Calculated properties

monoclinic HfO2(001) after amination, with bridge-bonded NH2 at 3.8 nm⁻² and bridge-bonded OH at 3.8 nm⁻², C atom (in C6H18HfN3; bonded to 3 H and N; one of 6 alike) of the adsorbed product of the step N-H* + Hf(NMe2)4 → N-Hf(NMe2)3* + HNMe2, at a coverage of 0.95/nm² by HSE06 ΔSCF on r2SCAN+rVV10 geometries (remark: not checked against measurements; the surface is metastable, as it has a lower form; the product may have lower forms) → C 1s core-level shift (CLS) vs. C bonded to 3 H and N in gas-phase TDMAH, averaged over 8 such atoms -1.15 eV
Ru(0001) (clean surface), C atom (bonded to H and 2 C, and to 2 Ru of the surface; one of 2 alike) of intact adsorbed Pt(MeCp)Me3, at a coverage of 0.99/nm² by r2SCAN ΔSCF on r2SCAN+rVV10 geometries (remark: not checked against measurements; partly dissociated, with a bond stretched by over 18%; at best metastable, as a reacted form is lower) → core-level C 1s binding-energy shift (relative to C bonded to H, 2 C and Pt in gaseous Pt(MeCp)Me3, a mean over 2 such atoms, after adding the adsorbate-free surface's work function) -0.75 eV, initial-state part of the C 1s shift (relative to C bonded to H, 2 C and Pt in gaseous Pt(MeCp)Me3, a mean over 2 such atoms, after adding the adsorbate-free surface's work function) 1.72 eV, final-state (screening) part of the C 1s shift (relative to C bonded to H, 2 C and Pt in gaseous Pt(MeCp)Me3, a mean over 2 such atoms, after adding the adsorbate-free surface's work function) -2.47 eV
(101)-oriented α-cristobalite SiO2 with a single-silanol surface concentration of 4.9 × 10¹⁴ cm⁻², C atom (in C9H24N3O3Zr; bonded to 2 H, N and C; one of 2 alike) of the adsorbed product of the step O-Zr(NEtMe)3* + O3 → O-Zr(NEtMe)2(NMeCHMe-OOOH)* (earlier: Zr(NEtMe)4 binds at O-H and loses NEtMe as HNEtMe), at a coverage of 0.61/nm² by r2SCAN ΔSCF on r2SCAN+rVV10 geometries (remark: not checked against measurements; the product may have lower forms) → core-level C 1s binding-energy shift relative to C bonded to 2 H, N and C in gaseous Zr(NEtMe)4 -0.07 eV, initial-state part of the C 1s shift (relative to C bonded to 2 H, N and C in gaseous Zr(NEtMe)4) 0.46 eV, final-state (screening) part of the C 1s shift (relative to C bonded to 2 H, N and C in gaseous Zr(NEtMe)4) -0.53 eV
bare β-Si3N4(0001), C atom (bonded to H, 2 C and Co; one of 5 alike) of intact adsorbed CoCp(CO)2, coverage 0.67 per nm² by PBEsol ΔSCF on r2SCAN+rVV10 geometries (remark: not checked against measurements; the surface is metastable, as it has a lower form) → core-level C 1s binding-energy shift (relative to C bonded to H, 2 C and Co in gaseous CoCp(CO)2) -0.56 eV
a-Al2O3 (7.2 F/nm²), C atom (bonded to 3 H and Pt; one of 3 alike) of intact adsorbed Pt(MeCp)Me3, at a coverage of 0.90/nm² by r2SCAN ΔSCF on r2SCAN+rVV10 geometries (remark: not checked against measurements; one small patch, and a learned potential made the glass; the surface is metastable, as it has a lower form) → core-level C 1s binding-energy shift (relative to C bonded to 3 H and Pt in gaseous Pt(MeCp)Me3) 0.75 eV, initial-state part of the C 1s shift (relative to C bonded to 3 H and Pt in gaseous Pt(MeCp)Me3) 1.44 eV, final-state (screening) part of the C 1s shift (relative to C bonded to 3 H and Pt in gaseous Pt(MeCp)Me3) -0.69 eV
Mo(110)-(2×1)-O (θ = 1/2, 3-fold hollow sites), C atom (in C12H10Co2O6; bonded to 3 C and Co) of reacted dicobalt hexacarbonyl tert-butylacetylene (rearranged), at a coverage of 0.55/nm² by RPBE ΔSCF on r2SCAN+rVV10 geometries (remark: not checked against measurements; other products may be lower) → core-level C 1s binding-energy shift (relative to C bonded to 2 C and 2 Co in gaseous CCTBA, after adding the adsorbate-free surface's work function) -0.83 eV
nitrogen-containing SiO2 on the ±(0001) surfaces of 4H-SiC, C atom (bonded to 2 H at 1.09 to 1.10 Å and 2 Si at 1.91 to 1.97 Å; bonded to the added H; 1.3 Å into the amorphous SiO2 from the interface at the Si face (0001) of 4H-SiC) at interstitial H (charge -1; 1.5 Å into the amorphous SiO2 from the interface at the Si face (0001) of 4H-SiC) in a stack by HSE06 ΔSCF (remark: atoms' shifts narrowly missed their lab check; one small model of the interface; includes a wider rearrangement of the stack; atoms move off their sites) → C 1s CLS vs. the same atom with the defect absent -0.70 eV
bare monoclinic ZrO2(001), C atom (in CH3O; bonded to 3 H and O) of reacted MeOH (split into CH3O (on Zr) and H (on O)), coverage 0.93 per nm² by PBEsol ΔSCF on r2SCAN+rVV10 geometries (remark: not checked against measurements; the surface is metastable, as it has a lower form; other products may be lower) → BE(C 1s) − BE(1s of C bonded to 3 H and O in gaseous MeOH) -0.84 eV